Calculations on Zr4Se5S in C2/m with r2SCAN yield a states at the Fermi level per eV per atom of its element (Zr 4d) of 0.44, a states at the Fermi level per eV per atom of its element (Se 4p) of 0.10 and a states at the Fermi level per eV per atom of its element (S 3p) of 0.018.
With r2SCAN, we obtain for Sr2Pd2Zn intermetallic in Immm a states at the Fermi level per eV per atom of its element (Sr 4d) of 0.51, a states at the Fermi level per eV per atom of its element (Pd 4d) of 0.13 and a states at the Fermi level per eV per atom of its element (Zn 3d) of 0.008.
Calculations on Sc6As3P2S in C2/m with r2SCAN yield a states at the Fermi level per eV per atom of its element (Sc 3d) of 0.28, a states at the Fermi level per eV per atom of its element (As 4s) of 0.001, a states at the Fermi level per eV per atom of its element (As 4p) of 0.054, a states at the Fermi level per eV per atom of its element (P 3p) of 0.047 and a states at the Fermi level per eV per atom of its element (S 3p) of 0.033.
With r2SCAN, we obtain for MgPd2Cu2 intermetallic in C2/m a states at the Fermi level per eV per atom of its element (Pd 4d) of 0.25 and a states at the Fermi level per eV per atom of its element (Cu 3d) of 0.11.
Calculations on SmAsS in Pnma with r2SCAN yield a states at the Fermi level per eV per atom of its element (Sm 5d) of 0.006, a states at the Fermi level per eV per atom of its element (As 4s) of 0.003, a states at the Fermi level per eV per atom of its element (As 4p) of 0.008 and a states at the Fermi level per eV per atom of its element (S 3p) of 0.001.
With r2SCAN, we obtain for Ti4Nb3Al intermetallic in P4/mmm a states at the Fermi level per eV per atom of its element (Ti 3d) of 0.93, a states at the Fermi level per eV per atom of its element (Nb 4d) of 0.97 and a states at the Fermi level per eV per atom of its element (Al 3p) of 0.27.
With r2SCAN, we obtain for Nb3Fe8Cu in R3m a states at the Fermi level per eV per atom of its element (Nb 4d) of 1.18, a states at the Fermi level per eV per atom of its element (Fe 3d) of 0.61 and a states at the Fermi level per eV per atom of its element (Cu 3d) of 0.14.
With r2SCAN, we obtain for Mg8RuGa2 in C2/m a states at the Fermi level per eV per atom of its element (Ru 4d) of 0.89, a states at the Fermi level per eV per atom of its element (Ga 4s) of 0.036 and a states at the Fermi level per eV per atom of its element (Ga 4p) of 0.85.
Calculations on Mg4ZrPd5 intermetallic in P4/mmm with r2SCAN yield a states at the Fermi level per eV per atom of its element (Zr 4d) of 1.18 and a states at the Fermi level per eV per atom of its element (Pd 4d) of 0.21.
With r2SCAN, we obtain for ScRhB4 (scandium rhodium boride) in Cmmm a states at the Fermi level per eV per atom of its element (Sc 3d) of 0.25, a states at the Fermi level per eV per atom of its element (Rh 4d) of 0.38 and a states at the Fermi level per eV per atom of its element (B 2p) of 0.11.
With r2SCAN, we obtain for Ag9Au2Zn intermetallic in P4/mmm a states at the Fermi level per eV per atom of its element (Ag 4d) of 0.041, a states at the Fermi level per eV per atom of its element (Au 5d) of 0.058 and a states at the Fermi level per eV per atom of its element (Zn 3d) of 0.005.
With r2SCAN+rVV10, we obtain for Y3BBi in Cmmm a states at the Fermi level per eV per atom of its element (Y 4d) of 0.57, a states at the Fermi level per eV per atom of its element (B 2p) of 0.15, a states at the Fermi level per eV per atom of its element (Bi 6s) of 0.012 and a states at the Fermi level per eV per atom of its element (Bi 6p) of 0.060.
With r2SCAN, we obtain for ZrTi7N8 in Fm-3m a states at the Fermi level per eV per atom of its element (Zr 4d) of 0.35, a states at the Fermi level per eV per atom of its element (Ti 3d) of 0.79 and a states at the Fermi level per eV per atom of its element (N 2p) of 0.11.
Calculations on MnCo3 intermetallic in I4/mmm with r2SCAN yield a states at the Fermi level per eV per atom of its element (Mn 3d) of 0.38 and a states at the Fermi level per eV per atom of its element (Co 3d) of 0.56.
Calculations on Mg5AgIn8 intermetallic in I-4 with r2SCAN yield a states at the Fermi level per eV per atom of its element (Ag 4d) of 0.040, a states at the Fermi level per eV per atom of its element (In 5s) of 0.13 and a states at the Fermi level per eV per atom of its element (In 5p) of 0.35.
With r2SCAN+rVV10, we obtain for Zr3BiTe (zirconium bismuth telluride) in P2_1/m a states at the Fermi level per eV per atom of its element (Zr 4d) of 0.82, a states at the Fermi level per eV per atom of its element (Bi 6s) of 0.014, a states at the Fermi level per eV per atom of its element (Bi 6p) of 0.12, a states at the Fermi level per eV per atom of its element (Te 5s) of 0.008 and a states at the Fermi level per eV per atom of its element (Te 5p) of 0.082.
With r2SCAN, we obtain for Y4CoGa12 in Im-3m a states at the Fermi level per eV per atom of its element (Y 4d) of 0.32, a states at the Fermi level per eV per atom of its element (Co 3d) of 0.60, a states at the Fermi level per eV per atom of its element (Ga 4s) of 0.045 and a states at the Fermi level per eV per atom of its element (Ga 4p) of 0.17.
Calculations on Sc3Cu intermetallic in Cmcm with r2SCAN yield a states at the Fermi level per eV per atom of its element (Sc 3d) of 0.89 and a states at the Fermi level per eV per atom of its element (Cu 3d) of 0.080.
Calculations on Ca2Y4Sb3N2 in I4/mmm with r2SCAN+rVV10 yield a states at the Fermi level per eV per atom of its element (Ca 3d) of 0.072, a states at the Fermi level per eV per atom of its element (Y 4d) of 0.53, a states at the Fermi level per eV per atom of its element (Sb 5s) of 0.003, a states at the Fermi level per eV per atom of its element (Sb 5p) of 0.073 and a states at the Fermi level per eV per atom of its element (N 2p) of 0.038.
Calculations on NdNiGa intermetallic in Pnma with r2SCAN yield a states at the Fermi level per eV per atom of its element (Nd 5d) of 0.66, a states at the Fermi level per eV per atom of its element (Ni 3d) of 0.57, a states at the Fermi level per eV per atom of its element (Ga 4s) of 0.024 and a states at the Fermi level per eV per atom of its element (Ga 4p) of 0.50.
Calculations on RuRhPd2 in R3m with r2SCAN yield a states at the Fermi level per eV per atom of its element (Ru 4d) of 1.77, a states at the Fermi level per eV per atom of its element (Rh 4d) of 1.59 and a states at the Fermi level per eV per atom of its element (Pd 4d) of 1.04.
With r2SCAN, we obtain for AuIn2S (gold indium sulfide) in R-3m a states at the Fermi level per eV per atom of its element (Au 5d) of 0.060, a states at the Fermi level per eV per atom of its element (In 5s) of 0.15, a states at the Fermi level per eV per atom of its element (In 5p) of 0.20 and a states at the Fermi level per eV per atom of its element (S 3p) of 0.17.
With r2SCAN, we obtain for AgIn intermetallic in Pmmn a states at the Fermi level per eV per atom of its element (Ag 4d) of 0.046, a states at the Fermi level per eV per atom of its element (In 5s) of 0.11 and a states at the Fermi level per eV per atom of its element (In 5p) of 0.31.
With r2SCAN, we obtain for SrMg2AuGe (strontium magnesium gold germanide) in I4mm a states at the Fermi level per eV per atom of its element (Sr 4d) of 0.52, a states at the Fermi level per eV per atom of its element (Au 5d) of 0.049, a states at the Fermi level per eV per atom of its element (Ge 4s) of 0.023 and a states at the Fermi level per eV per atom of its element (Ge 4p) of 0.42.
Calculations on Zr4VFe5 intermetallic in P4/mmm with r2SCAN yield a states at the Fermi level per eV per atom of its element (Zr 4d) of 0.37, a states at the Fermi level per eV per atom of its element (V 3d) of 0.38 and a states at the Fermi level per eV per atom of its element (Fe 3d) of 0.57.
With r2SCAN, we obtain for Sc2Se (scandium selenide) in Cmcm a states at the Fermi level per eV per atom of its element (Sc 3d) of 0.97 and a states at the Fermi level per eV per atom of its element (Se 4p) of 0.074.
With r2SCAN, we obtain for Y2Sc2Si2O in I4/mmm a states at the Fermi level per eV per atom of its element (Y 4d) of 0.50, a states at the Fermi level per eV per atom of its element (Sc 3d) of 0.56, a states at the Fermi level per eV per atom of its element (Si 3p) of 0.15 and a states at the Fermi level per eV per atom of its element (O 2p) of 0.033.
Calculations on LaRuSn2 intermetallic in Cmcm with r2SCAN yield a states at the Fermi level per eV per atom of its element (La 5d) of 0.59, a states at the Fermi level per eV per atom of its element (La 4f) of 0.068, a states at the Fermi level per eV per atom of its element (Ru 4d) of 0.69, a states at the Fermi level per eV per atom of its element (Sn 5s) of 0.031 and a states at the Fermi level per eV per atom of its element (Sn 5p) of 0.26.
Calculations on Cu3Al2Se6 (copper aluminum selenide) in I-42d with r2SCAN yield a states at the Fermi level per eV per atom of its element (Cu 3d) of 0.73, a states at the Fermi level per eV per atom of its element (Al 3p) of 0.070 and a states at the Fermi level per eV per atom of its element (Se 4p) of 0.85.
With r2SCAN+rVV10, we obtain for CdBiSb (cadmium bismuth antimonide) in P1 a states at the Fermi level per eV per atom of its element (Cd 4d) of 0.011, a states at the Fermi level per eV per atom of its element (Bi 6s) of 0.035, a states at the Fermi level per eV per atom of its element (Bi 6p) of 0.52, a states at the Fermi level per eV per atom of its element (Sb 5s) of 0.036 and a states at the Fermi level per eV per atom of its element (Sb 5p) of 0.45.
With r2SCAN, we obtain for LaFeIrGe2 in I-4m2 a states at the Fermi level per eV per atom of its element (La 5d) of 0.32, a states at the Fermi level per eV per atom of its element (La 4f) of 0.060, a states at the Fermi level per eV per atom of its element (Fe 3d) of 0.87, a states at the Fermi level per eV per atom of its element (Ir 5d) of 0.46, a states at the Fermi level per eV per atom of its element (Ge 4s) of 0.018 and a states at the Fermi level per eV per atom of its element (Ge 4p) of 0.14.
Calculations on Ba2Mg9In3 intermetallic in C2/c with r2SCAN yield a states at the Fermi level per eV per atom of its element (Ba 5d) of 0.72, a states at the Fermi level per eV per atom of its element (In 5s) of 0.017 and a states at the Fermi level per eV per atom of its element (In 5p) of 0.37.